Relaxed structures from a DFT study of these cases:
- Fe on Ga's site with added H near the interface of Si3N4 on the polar faces of GaN
- Fe on Ga's site near the interface of Si3N4 on the polar faces of GaN

They can include metastable forms and reference structures, such as a clean host or a free molecule. Learned potentials proposed many of the starting structures, and made any amorphous part.

A periodic cell (FeGa74H22N146Si50, net moment 2 μB), relaxed in r2SCAN:
293
Lattice="11.4786 0 0 -0.4415 11.4701 0 -0.2932 -0.2245 23.9293" pbc="T T T"
H 7.219 10.314 0.011
N 10.16 1.232 0.433
N 0.033 6.628 0.537
N 9.183 4.403 0.679
N 1.687 0.434 0.825
N 6.991 1.967 0.787
N 3.838 2.714 0.836
N 0.762 3.566 0.83
N 6.13 4.98 0.76
N 2.169 8.857 0.815
N 10.537 9.635 0.765
N 4.302 11.093 0.778
N 3.058 5.775 0.851
N 8.3 7.354 0.913
N 5.26 8.078 0.88
N 7.412 10.407 0.997
Ga 8.735 2.499 1.244
Ga 0.404 1.678 1.348
Ga 10.131 7.839 1.33
Ga 9.228 10.972 1.297
Ga 6.526 0.278 1.444
Ga 3.371 0.902 1.449
Ga 5.691 3.172 1.404
Ga 10.949 4.872 1.411
Ga 4.75 6.262 1.407
Ga 1.787 7.03 1.351
Ga 0.842 10.183 1.366
Ga 2.583 4.087 1.459
Ga 7.844 5.559 1.45
Ga 6.994 8.616 1.539
Ga 3.916 9.339 1.484
N 0.356 1.743 3.322
N 8.793 2.507 3.26
N 10.966 4.828 3.328
N 1.696 7.091 3.333
N 10.103 7.842 3.29
N 0.817 10.125 3.339
N 9.216 10.941 3.275
N 6.529 0.201 3.394
N 3.474 0.95 3.397
N 5.653 3.26 3.363
N 2.57 4.005 3.401
N 7.872 5.546 3.367
N 4.814 6.319 3.376
N 6.996 8.615 3.442
N 3.91 9.367 3.401
Ga 10.529 9.647 3.943
Ga 1.681 0.453 3.972
Ga 10.092 1.239 3.974
Ga 7.012 1.997 3.956
Ga 3.9 2.735 4.022
Ga 0.803 3.508 3.99
Ga 9.21 4.268 3.974
Ga 6.099 5.031 4.013
Ga 3.024 5.809 3.977
Ga -0.048 6.599 3.991
Ga 8.342 7.334 3.99
Ga 5.227 8.086 4.05
Ga 2.121 8.863 4.005
Ga 7.453 10.428 3.988
Ga 4.342 11.159 4.051
N 1.689 0.466 5.941
N 10.096 1.232 5.934
N 7.009 1.988 5.927
N 0.811 3.51 5.945
N 9.214 4.277 5.926
N 3.021 5.81 5.942
N -0.056 6.572 5.931
N 8.323 7.339 5.924
N 10.526 9.643 5.895
N 7.447 10.413 5.937
N 3.902 2.746 5.972
N 6.11 5.033 5.954
N 5.224 8.1 5.985
N 2.132 8.875 5.951
N 4.342 11.162 5.996
Ga 10.092 7.851 6.535
Ga 6.562 0.207 6.596
Ga 3.445 0.969 6.618
Ga 0.381 1.732 6.614
Ga 8.766 2.493 6.58
Ga 5.673 3.244 6.586
Ga 2.577 4.028 6.593
Ga 10.982 4.788 6.581
Ga 7.879 5.553 6.554
Ga 4.783 6.304 6.594
Ga 1.71 7.092 6.584
Ga 7.003 8.629 6.566
Ga 3.89 9.374 6.61
Ga 0.815 10.159 6.59
Ga 9.21 10.919 6.576
N 8.765 2.5 8.534
N 5.67 3.239 8.538
N 10.999 4.78 8.536
N 7.865 5.553 8.493
N 4.787 6.298 8.543
N 1.713 7.104 8.531
N 10.067 7.786 8.466
N 6.999 8.634 8.515
N 9.2 10.936 8.528
N 6.555 0.193 8.561
N 3.455 0.982 8.575
N 0.396 1.731 8.591
N 2.581 4.031 8.553
N 3.89 9.362 8.553
N 0.864 10.187 8.557
Fe 10.548 9.589 8.862
Ga 9.206 4.304 9.115
Ga 6.122 5.019 9.149
Ga -0.055 6.594 9.123
Ga 8.32 7.341 9.108
Ga 5.237 8.093 9.135
Ga 10.095 1.218 9.186
Ga 6.999 1.981 9.179
Ga 3.902 2.763 9.208
Ga 0.839 3.515 9.232
Ga 3.01 5.815 9.193
Ga 2.122 8.878 9.229
Ga 7.468 10.4 9.192
Ga 4.323 11.149 9.169
Ga 1.713 0.451 9.28
N 9.205 4.36 11.044
N -0.055 6.668 11.049
N 8.362 7.404 11.028
N 10.074 1.262 11.129
N 6.148 5.006 11.101
N 3.005 5.828 11.143
N 5.259 8.064 11.075
N 4.288 11.109 11.111
N 6.999 1.976 11.152
N 3.907 2.787 11.166
N 0.835 3.548 11.231
N 2.143 8.869 11.196
N 7.456 10.415 11.171
N 1.74 0.458 11.27
Ga 10.967 4.887 11.643
Ga 6.484 0.17 11.715
Ga 8.778 2.586 11.687
Ga 7.879 5.638 11.71
Ga 4.802 6.268 11.702
Ga 10.101 7.914 11.719
Ga 7.012 8.606 11.709
Ga 3.947 9.295 11.75
Ga 3.516 0.999 11.849
Ga 5.68 3.24 11.771
Ga 1.679 7.081 11.821
Ga 0.36 1.732 11.85
Ga 2.606 4.075 11.92
Ga 9.092 11.094 11.96
N 10.565 9.833 12.12
Ga 1.026 10.178 12.106
H 10.475 9.584 13.118
H 3.812 1.153 13.445
H 0.212 1.541 13.387
N 6.102 0.004 13.548
N 8.943 2.944 13.547
N 10.808 5.174 13.581
N 8.065 5.748 13.632
N 5.009 6.104 13.599
N 9.986 7.731 13.644
N 6.994 8.265 13.594
N 1.402 7.144 13.747
N 4.076 8.675 13.748
N 2.948 4.277 13.8
N 5.577 3.147 13.855
N 9.001 0.028 13.971
H -0.011 4.493 13.987
N 1.649 9.837 14.011
H 6.546 3.393 14.088
Si 9.153 4.561 14.075
H 4.276 9.614 14.13
Si 8.392 7.382 14.161
Si 5.502 7.606 14.196
Si -0.207 6.8 14.279
Si 4.556 4.651 14.352
H 0.454 2.646 14.464
Si 2.409 8.33 14.5
H 9.304 11.002 14.51
Si 5.563 1.336 14.563
Si 6.939 11.198 14.641
Si 8.81 1.734 14.733
N 0.557 3.386 15.164
N 7.224 1.395 15.293
Si 2.179 3.899 15.27
Si 0.927 10.599 15.284
N 1.52 0.807 15.515
N 9.21 4.319 15.744
N 10.687 10.628 15.673
N 3.377 2.731 15.845
N 4.646 0.444 15.907
N 10.09 1.831 15.917
N 5.699 7.643 15.908
N 8.469 7.845 15.862
N 6.585 10.171 15.931
N -0.38 6.769 16.026
N 4.712 4.828 16.085
Si 10.618 3.452 16.18
N 2.812 8.027 16.186
Si -0.108 0.796 16.28
Si 3.022 1.173 16.288
H 9.036 5.103 16.359
N 1.956 5.246 16.402
Si 7.041 8.584 16.444
Si 9.808 7.57 16.901
Si 4.386 7.917 16.911
N 1.298 10.025 16.921
Si 5.267 10.858 16.925
Si 4.545 3.336 16.981
H 6.417 2.046 17.058
Si 3.453 5.388 17.204
Si 0.506 5.738 17.164
Si -0.361 10.187 17.303
N 4.254 9.566 17.541
N 11.075 4.199 17.62
Si 2.519 9.154 17.618
N 5.697 2.351 17.72
H 6.815 6.035 17.838
N 2.59 1.349 17.932
N 10.304 8.904 17.94
N -0.151 0.306 18
N 9.4 6.423 18.093
N 4.075 6.686 18.108
N 6.857 0.113 18.175
N 3.501 3.995 18.197
N 7.088 8.76 18.155
H 2.042 0.609 18.343
N 0.61 6.737 18.597
H 8.743 2.129 18.65
Si 7.929 5.981 18.798
Si 2.674 2.727 18.938
Si 7.373 10.352 18.883
N 9.642 2.195 19.123
Si 10.062 3.875 19.058
Si 5.917 1.267 19.153
N 8.356 4.415 19.338
N 2.115 8.836 19.347
Si 10.362 0.675 19.42
Si 10.57 6.501 19.378
N 8.981 10.661 19.505
Si 10.112 9.286 19.646
Si 6.505 8.117 19.722
Si 4.282 6.266 19.831
N 4.978 -0.073 19.951
N 1.298 3.02 19.963
Si 1.61 7.257 19.951
N 3.813 2.294 20.122
N 10.929 4.967 20.08
N 5.432 4.892 20.168
N 7.501 6.852 20.249
N 2.571 5.849 20.277
N 9.903 7.761 20.32
N 4.898 7.914 20.279
N 6.641 9.747 20.319
N 6.402 2.464 20.371
Si 7.117 4.027 20.439
N 2.144 0.311 20.508
Si 1.127 4.644 20.615
N -0.025 9.881 20.597
Si 1.721 10.056 20.588
Si 3.777 0.734 20.795
Si 4.898 3.359 20.757
Si 4.783 9.729 20.806
N 10.991 0.928 21.133
Si 1.131 1.59 21.053
H -0.386 10.696 21.111
Si 8.697 7.365 21.472
H 0.168 8.226 21.524
N 0.708 7.361 21.566
N 3.14 9.87 21.68
Si 7.263 10.09 21.917
N 8.364 0.282 22.14
N 7.364 4.296 22.174
N 0.777 4.824 22.322
N 8.209 8.742 22.318
N 4.517 3.633 22.413
N 9.548 6.02 22.361
N 5.532 10.144 22.405
H 7.563 0.821 22.491
N 4.08 0.936 22.471
Si 9.803 1.256 22.496
N 1.676 2.296 22.534
N 10.122 3.03 22.513
H 5.497 6.117 22.56
Si -0.161 6.231 22.649
Si 8.97 4.391 22.834
Si 5.786 4.719 22.941
Si 3.428 2.402 23.045
Si 0.382 3.347 23.04
Si 4.053 10.825 22.959
H 1.939 8.63 23.722
H 10.171 9.394 23.674
H 7.95 7.28 23.832
H 4.999 7.905 23.789

A periodic cell (FeGa74H22N146Si50, charge +1, net moment 5 μB), relaxed in HSE06:
293
Lattice="11.4786 0 0 -0.4415 11.4701 0 -0.2932 -0.2245 23.9293" pbc="T T T"
H 7.268 10.326 0.026
N 10.161 1.232 0.45
N 0.027 6.631 0.543
N 9.184 4.404 0.679
N 6.992 1.97 0.811
N 3.839 2.716 0.835
N 0.764 3.567 0.831
N 6.13 4.984 0.757
N 2.163 8.862 0.841
N 10.538 9.637 0.806
N 4.305 11.091 0.774
N 1.685 0.429 0.882
N 3.059 5.775 0.877
N 8.311 7.358 0.932
N 5.262 8.079 0.884
N 7.423 10.411 1.018
Ga 8.737 2.503 1.24
Ga 0.403 1.688 1.35
Ga 1.784 7.027 1.349
Ga 9.235 10.977 1.325
Ga 6.525 0.277 1.439
Ga 3.383 0.905 1.445
Ga 5.689 3.178 1.4
Ga 10.95 4.871 1.402
Ga 7.844 5.558 1.443
Ga 4.755 6.262 1.406
Ga 10.137 7.84 1.354
Ga 0.839 10.18 1.402
Ga 2.583 4.083 1.458
Ga 6.995 8.617 1.537
Ga 3.921 9.341 1.481
N 0.352 1.748 3.329
N 8.791 2.509 3.263
N 10.964 4.826 3.325
N 1.697 7.086 3.338
N 10.104 7.849 3.337
N 9.22 10.935 3.326
N 6.525 0.201 3.395
N 3.479 0.951 3.398
N 5.652 3.262 3.365
N 2.569 4 3.405
N 7.871 5.543 3.366
N 4.816 6.317 3.38
N 6.993 8.613 3.444
N 3.913 9.367 3.403
N 0.807 10.12 3.397
Ga 7.008 1.999 3.949
Ga 1.687 0.47 3.957
Ga 10.09 1.257 3.971
Ga 3.902 2.736 4.022
Ga 0.804 3.511 3.99
Ga 9.208 4.27 3.971
Ga 6.098 5.027 4.011
Ga 3.028 5.802 3.97
Ga -0.038 6.584 3.987
Ga 8.327 7.326 3.984
Ga 5.226 8.081 4.049
Ga 2.136 8.849 3.999
Ga 10.525 9.645 3.983
Ga 7.433 10.424 3.981
Ga 4.34 11.159 4.051
N 1.698 0.482 5.937
N 10.093 1.255 5.935
N 7.006 1.986 5.929
N 0.813 3.502 5.95
N 9.214 4.282 5.928
N 3.024 5.802 5.941
N -0.041 6.548 5.93
N 8.307 7.328 5.924
N 2.157 8.855 5.948
N 7.419 10.41 5.933
N 3.904 2.746 5.975
N 6.108 5.027 5.955
N 5.229 8.091 5.987
N 4.334 11.158 5.999
N 10.525 9.641 6.067
Ga 10.074 7.754 6.501
Ga 0.914 10.177 6.538
Ga 9.133 10.988 6.531
Ga 6.541 0.216 6.602
Ga 3.455 0.978 6.623
Ga 0.381 1.734 6.623
Ga 8.752 2.51 6.587
Ga 5.671 3.244 6.59
Ga 2.579 4.023 6.597
Ga 10.984 4.766 6.589
Ga 7.867 5.539 6.561
Ga 4.783 6.296 6.597
Ga 1.722 7.076 6.59
Ga 6.997 8.623 6.574
Ga 3.911 9.366 6.616
Fe 10.525 9.627 8.408
N 8.758 2.5 8.54
N 5.665 3.235 8.541
N 10.997 4.775 8.54
N 7.869 5.556 8.498
N 4.788 6.289 8.545
N 1.717 7.092 8.534
N 10.082 7.788 8.464
N 7.001 8.632 8.52
N 0.864 10.154 8.545
N 9.164 10.948 8.519
N 6.543 0.194 8.565
N 3.443 0.968 8.58
N 0.386 1.717 8.598
N 2.577 4.02 8.557
N 3.894 9.354 8.557
Ga 9.205 4.303 9.13
Ga -0.04 6.578 9.138
Ga 8.313 7.34 9.121
Ga 5.236 8.079 9.145
Ga 10.084 1.234 9.208
Ga 6.991 1.981 9.191
Ga 3.899 2.754 9.218
Ga 0.839 3.507 9.244
Ga 6.121 5.012 9.161
Ga 3.017 5.799 9.203
Ga 2.139 8.853 9.24
Ga 7.433 10.399 9.211
Ga 4.316 11.142 9.183
Ga 1.707 0.443 9.291
H 10.705 10.11 10.685
N 8.363 7.397 11.031
N 10.058 1.24 11.146
N 9.205 4.353 11.053
N 6.149 4.993 11.111
N 3.006 5.814 11.148
N -0.058 6.657 11.054
N 5.257 8.05 11.08
N 4.283 11.095 11.119
N 6.995 1.971 11.158
N 3.901 2.769 11.171
N 0.831 3.534 11.238
N 2.144 8.853 11.198
N 7.443 10.409 11.182
N 1.72 0.422 11.267
Ga 6.472 0.171 11.729
Ga 8.773 2.581 11.701
Ga 10.966 4.878 11.658
Ga 7.879 5.634 11.721
Ga 4.802 6.254 11.715
Ga 7.007 8.593 11.716
N 10.574 9.816 11.655
Ga 5.67 3.227 11.783
Ga 1.679 7.065 11.828
Ga 10.098 7.903 11.752
Ga 3.946 9.281 11.758
Ga 3.496 0.978 11.86
Ga 0.355 1.716 11.853
Ga 2.608 4.061 11.931
Ga 9.07 11.071 12.011
Ga 1.019 10.137 12.146
H 3.717 1.112 13.443
H 0.217 1.513 13.395
N 6.117 0.036 13.565
N 8.951 2.952 13.554
N 10.809 5.198 13.589
N 8.091 5.771 13.633
N 5.022 6.094 13.608
N 9.997 7.802 13.642
N 6.991 8.27 13.599
N 1.4 7.148 13.747
N 4.07 8.672 13.75
N 2.952 4.284 13.806
N 5.578 3.134 13.877
N 9.027 0.012 13.98
H -0.006 4.53 14.011
N 1.618 9.828 14.014
H 6.547 3.391 14.095
Si 9.165 4.574 14.082
H 4.274 9.604 14.14
Si 8.404 7.409 14.164
Si 5.504 7.601 14.204
Si -0.214 6.833 14.28
Si 4.554 4.647 14.37
H 0.464 2.652 14.477
Si 2.404 8.329 14.507
H 9.326 10.99 14.535
Si 5.611 1.354 14.607
Si 8.839 1.743 14.743
Si 6.955 11.2 14.652
N 0.563 3.401 15.162
N 7.263 1.392 15.313
Si 2.183 3.915 15.28
Si 0.914 10.602 15.294
N 1.53 0.809 15.526
N 9.216 4.323 15.746
N 10.686 10.648 15.691
N 4.665 0.471 15.914
N 10.113 1.842 15.921
N 3.378 2.746 15.85
N 5.699 7.649 15.912
N 8.471 7.855 15.865
N 6.589 10.177 15.937
N -0.387 6.784 16.024
N 4.704 4.836 16.098
Si 10.628 3.465 16.182
N 2.813 8.036 16.188
Si -0.09 0.807 16.299
Si 3.031 1.187 16.292
H 9.04 5.101 16.365
N 1.952 5.257 16.41
Si 7.041 8.589 16.447
Si 9.808 7.58 16.908
Si 4.387 7.928 16.915
N 1.293 10.025 16.921
Si 5.274 10.868 16.933
Si 4.537 3.345 16.995
H 6.419 2.057 17.08
Si 3.446 5.398 17.214
Si 0.496 5.751 17.166
Si -0.362 10.197 17.316
N 4.25 9.577 17.532
N 11.075 4.216 17.623
Si 2.519 9.159 17.617
N 5.688 2.356 17.729
H 6.814 6.051 17.848
N 2.594 1.362 17.933
N 10.302 8.912 17.946
N -0.14 0.315 18.015
N 9.404 6.429 18.097
N 4.069 6.699 18.112
N 6.847 0.121 18.182
N 3.5 4.006 18.211
N 7.085 8.769 18.159
H 2.051 0.619 18.344
N 0.607 6.749 18.596
H 8.735 2.147 18.706
Si 7.933 5.991 18.804
Si 2.679 2.731 18.947
Si 7.37 10.361 18.885
N 9.655 2.21 19.128
Si 10.066 3.891 19.059
Si 5.902 1.277 19.161
N 8.36 4.426 19.345
N 2.118 8.842 19.345
Si 10.366 0.685 19.428
Si 10.571 6.513 19.383
N 8.98 10.673 19.504
Si 10.109 9.296 19.646
Si 6.505 8.123 19.723
Si 4.281 6.275 19.832
Si 1.607 7.263 19.946
N 4.982 -0.072 19.958
N 1.308 3.03 19.975
N 3.826 2.287 20.121
N 10.936 4.979 20.084
N 5.431 4.901 20.183
N 2.568 5.859 20.278
N 7.5 6.858 20.254
N 9.898 7.773 20.326
N 4.899 7.923 20.277
N 6.643 9.751 20.321
N 6.404 2.477 20.371
Si 7.113 4.045 20.439
N 2.143 0.317 20.506
Si 1.132 4.658 20.617
N -0.022 9.887 20.592
Si 1.723 10.061 20.581
Si 3.776 0.727 20.801
Si 4.902 3.36 20.76
Si 4.786 9.736 20.805
N 10.995 0.932 21.143
Si 1.136 1.598 21.054
H -0.379 10.701 21.106
Si 8.692 7.371 21.473
H 0.152 8.221 21.504
N 0.697 7.361 21.556
N 3.144 9.885 21.674
Si 7.265 10.087 21.918
N 8.373 0.275 22.155
N 7.365 4.301 22.176
N 0.775 4.828 22.326
N 8.201 8.738 22.332
N 4.517 3.632 22.415
N 9.544 6.024 22.365
N 5.535 10.145 22.405
H 7.567 0.825 22.467
N 4.075 0.937 22.477
Si 9.809 1.254 22.501
N 1.676 2.297 22.541
N 10.122 3.028 22.526
H 5.49 6.12 22.562
Si -0.17 6.232 22.64
Si 8.97 4.393 22.833
Si 5.786 4.722 22.933
Si 3.428 2.405 23.042
Si 0.38 3.349 23.038
Si 4.057 10.827 22.952
H 1.918 8.651 23.75
H 10.176 9.397 23.716
H 5.003 7.906 23.795
H 7.98 7.293 23.851

A periodic cell (FeGa74H22N146Si50, charge +1, net moment 5 μB), relaxed in HSE06:
293
Lattice="11.4786 0 0 -0.4415 11.4701 0 -0.2932 -0.2245 23.9293" pbc="T T T"
H 7.24 10.305 0.02
N 10.161 1.233 0.44
N 0.029 6.63 0.536
N 9.185 4.406 0.679
N 6.994 1.968 0.814
N 3.84 2.715 0.833
N 0.763 3.567 0.83
N 6.131 4.983 0.757
N 2.166 8.859 0.831
N 10.538 9.637 0.787
N 4.305 11.09 0.773
N 1.686 0.433 0.862
N 3.057 5.777 0.882
N 8.306 7.358 0.925
N 5.264 8.08 0.892
N 7.417 10.405 1.007
Ga 8.74 2.501 1.241
Ga 0.403 1.683 1.35
Ga 10.134 7.84 1.342
Ga 9.23 10.974 1.308
Ga 6.528 0.273 1.441
Ga 3.379 0.904 1.445
Ga 5.69 3.176 1.4
Ga 10.952 4.875 1.405
Ga 7.845 5.561 1.446
Ga 4.754 6.263 1.407
Ga 1.781 7.031 1.355
Ga 0.84 10.182 1.385
Ga 2.582 4.083 1.457
Ga 3.918 9.34 1.484
Ga 6.998 8.616 1.55
N 0.353 1.743 3.332
N 8.797 2.506 3.265
N 10.967 4.831 3.329
N 1.692 7.09 3.346
N 10.105 7.845 3.311
N 9.218 10.938 3.296
N 6.531 0.196 3.398
N 3.477 0.948 3.4
N 5.653 3.262 3.364
N 2.569 4 3.403
N 7.874 5.547 3.371
N 4.816 6.318 3.381
N 3.91 9.365 3.407
N 0.813 10.122 3.365
N 7 8.613 3.457
Ga 7.011 1.997 3.943
Ga 1.683 0.455 3.965
Ga 10.09 1.241 3.976
Ga 3.901 2.734 4.018
Ga 0.803 3.51 3.985
Ga 9.211 4.268 3.968
Ga 6.101 5.029 4.008
Ga 3.026 5.805 3.965
Ga -0.049 6.596 3.997
Ga 8.344 7.331 3.997
Ga 5.227 8.083 4.048
Ga 2.125 8.859 4.006
Ga 10.527 9.646 3.96
Ga 7.451 10.427 3.99
Ga 4.343 11.158 4.047
N 10.093 1.226 5.948
N 7.007 1.986 5.923
N 0.81 3.507 5.946
N 9.214 4.274 5.925
N 3.023 5.804 5.938
N 8.332 7.339 5.946
N 10.525 9.642 5.941
N 1.689 0.459 5.951
N 3.901 2.741 5.972
N 6.112 5.03 5.954
N -0.06 6.573 5.951
N 5.225 8.095 5.987
N 2.134 8.871 5.962
N 7.447 10.413 5.95
N 4.342 11.158 5.996
Ga 7.879 5.545 6.547
Ga 10.096 7.849 6.545
Ga 6.556 0.211 6.588
Ga 3.448 0.966 6.609
Ga 0.381 1.731 6.608
Ga 8.759 2.494 6.572
Ga 5.672 3.242 6.578
Ga 2.578 4.023 6.585
Ga 10.98 4.779 6.574
Ga 4.783 6.298 6.587
Ga 1.718 7.081 6.578
Ga 6.999 8.625 6.562
Ga 3.897 9.371 6.603
Ga 0.824 10.152 6.573
Ga 9.201 10.922 6.567
N 8.759 2.496 8.531
N 5.667 3.235 8.534
N 2.579 4.021 8.549
N 10.994 4.78 8.532
N 7.875 5.557 8.489
N 4.789 6.289 8.539
N 1.721 7.09 8.528
N 10.1 7.862 8.518
N 6.996 8.632 8.514
N 3.891 9.357 8.549
N 6.548 0.195 8.557
N 3.446 0.965 8.57
N 0.389 1.724 8.588
N 0.82 10.144 8.58
N 9.204 10.913 8.56
Ga 9.205 4.3 9.117
Ga 6.122 5.012 9.147
Ga -0.035 6.575 9.116
Ga 8.307 7.339 9.098
Ga 5.232 8.08 9.133
Fe 10.531 9.641 9.062
Ga 10.089 1.242 9.188
Ga 6.991 1.981 9.18
Ga 3.9 2.753 9.205
Ga 0.841 3.511 9.229
Ga 3.019 5.798 9.193
Ga 2.145 8.85 9.223
Ga 7.427 10.397 9.194
Ga 4.319 11.143 9.171
Ga 1.71 0.454 9.273
N 9.204 4.352 11.043
N -0.047 6.633 11.039
N 8.341 7.381 11.014
N 10.064 1.257 11.126
N 6.995 1.969 11.15
N 6.141 4.988 11.1
N 3.005 5.814 11.141
N 5.256 8.049 11.071
N 4.283 11.095 11.11
N 1.727 0.436 11.246
N 3.901 2.769 11.16
N 0.837 3.528 11.226
N 2.145 8.849 11.183
N 7.439 10.407 11.168
Ga 10.971 4.854 11.648
Ga 6.469 0.171 11.721
Ga 8.769 2.583 11.69
Ga 7.863 5.615 11.712
Ga 4.8 6.254 11.706
Ga 10.071 7.794 11.722
Ga 7.002 8.594 11.71
Ga 3.947 9.281 11.748
Ga 0.359 1.716 11.842
Ga 5.667 3.223 11.774
Ga 1.683 7.064 11.823
Ga 3.502 0.983 11.85
Ga 2.611 4.06 11.923
N 10.551 9.786 11.882
Ga 9.064 11.098 11.956
Ga 1.038 10.161 12.089
H 10.449 9.486 12.875
H 3.712 1.112 13.434
H 0.218 1.507 13.382
N 8.949 2.951 13.543
N 6.111 0.038 13.557
N 10.811 5.186 13.579
N 8.087 5.761 13.623
N 5.021 6.094 13.599
N 9.99 7.768 13.631
N 6.99 8.264 13.59
N 1.397 7.149 13.739
N 4.07 8.673 13.739
N 2.95 4.284 13.798
N 5.575 3.135 13.868
N 9.016 0.024 13.961
H -0.009 4.514 14.004
N 1.62 9.832 13.991
H 6.544 3.391 14.087
Si 9.165 4.567 14.074
H 4.274 9.604 14.129
Si 8.39 7.393 14.164
Si 5.5 7.6 14.196
Si -0.207 6.812 14.279
Si 4.552 4.647 14.362
H 0.467 2.646 14.474
Si 2.402 8.335 14.497
H 9.318 11.006 14.512
Si 5.606 1.356 14.602
Si 6.95 11.205 14.643
Si 8.834 1.743 14.734
N 0.563 3.399 15.156
N 7.257 1.396 15.305
Si 2.184 3.913 15.274
Si 0.923 10.605 15.277
N 1.531 0.811 15.515
N 9.217 4.319 15.738
N 10.69 10.644 15.669
N 3.379 2.745 15.842
N 4.663 0.471 15.907
N 10.112 1.839 15.908
N 5.699 7.65 15.903
N 8.47 7.853 15.857
N 6.59 10.179 15.927
N -0.388 6.777 16.017
N 4.703 4.836 16.09
Si 10.628 3.461 16.177
N 2.814 8.035 16.176
Si -0.091 0.803 16.285
Si 3.03 1.187 16.286
H 9.036 5.094 16.36
N 1.951 5.256 16.402
Si 7.04 8.591 16.441
Si 9.807 7.575 16.903
Si 4.386 7.927 16.907
N 1.295 10.023 16.905
Si 5.274 10.869 16.927
Si 4.538 3.346 16.989
H 6.419 2.058 17.075
Si 3.445 5.398 17.207
Si 0.497 5.746 17.164
Si -0.361 10.193 17.299
N 4.249 9.577 17.522
N 11.074 4.212 17.616
Si 2.518 9.159 17.609
N 5.687 2.356 17.723
H 6.816 6.048 17.842
N 2.591 1.363 17.925
N 10.302 8.91 17.933
N -0.143 0.31 17.998
N 9.404 6.425 18.091
N 4.069 6.699 18.104
N 6.844 0.122 18.175
N 3.499 4.006 18.202
N 7.085 8.77 18.151
H 2.05 0.619 18.339
N 0.606 6.748 18.588
H 8.733 2.145 18.705
Si 7.933 5.989 18.8
Si 2.681 2.731 18.942
Si 7.369 10.363 18.879
N 9.658 2.208 19.116
Si 10.066 3.888 19.055
Si 5.898 1.278 19.157
N 8.361 4.425 19.342
N 2.116 8.843 19.335
Si 10.369 0.683 19.419
Si 10.572 6.511 19.378
N 8.981 10.672 19.492
Si 10.109 9.296 19.636
Si 6.506 8.124 19.718
Si 4.282 6.275 19.827
Si 1.607 7.264 19.94
N 4.981 -0.073 19.952
N 1.312 3.031 19.97
N 3.833 2.285 20.11
N 10.938 4.977 20.077
N 5.431 4.901 20.177
N 7.501 6.859 20.247
N 2.569 5.86 20.27
N 9.897 7.773 20.316
N 4.899 7.924 20.269
N 6.644 9.752 20.315
N 6.406 2.477 20.366
Si 7.115 4.044 20.438
N 2.143 0.319 20.499
Si 1.134 4.658 20.614
N -0.022 9.889 20.579
Si 1.723 10.062 20.574
Si 3.777 0.726 20.798
Si 4.903 3.36 20.757
Si 4.786 9.737 20.8
N 10.996 0.933 21.134
Si 1.136 1.599 21.051
H -0.38 10.701 21.096
N 0.697 7.361 21.547
Si 8.694 7.371 21.468
H 0.152 8.22 21.495
N 3.144 9.886 21.666
Si 7.266 10.09 21.913
N 8.374 0.277 22.146
N 7.365 4.302 22.173
N 0.777 4.828 22.321
N 8.202 8.74 22.322
N 4.518 3.631 22.412
N 9.547 6.024 22.358
N 5.535 10.146 22.399
H 7.569 0.825 22.464
N 4.076 0.936 22.472
Si 9.81 1.255 22.498
N 1.677 2.299 22.536
N 10.123 3.03 22.52
H 5.488 6.117 22.56
Si -0.167 6.232 22.638
Si 8.971 4.394 22.833
Si 5.786 4.72 22.934
Si 3.428 2.403 23.041
Si 0.381 3.35 23.036
Si 4.056 10.827 22.951
H 1.928 8.638 23.741
H 10.175 9.395 23.698
H 7.963 7.293 23.845
H 5.011 7.909 23.804
